DFT results

1. acac* + NH3* → Hacac* + NH2* on Mo(110), Hacac: acetylacetone (enol), acac: acetylacetonate: rev-vdW-DF2 (remark: this method missed its lab check; the barrier may be too low, as DFT didn't follow the whole path) E_act vs. separately adsorbed reactants 1.08 eV
2. reaction Ru(Me-amd)2(CO)2* + O* → Ru(Me-amd)(CO)2* + CH3NC(CH3)(O)NCH3* on Ru(0001), Me-amd: N,N'-dimethylacetamidinate: r²SCAN+rVV10//rev-vdW-DF2 (remark: the same calculation in rev-vdW-DF2 missed its lab check; only an estimate, as no saddle converged) E_act vs. separately adsorbed reactants 1.28 eV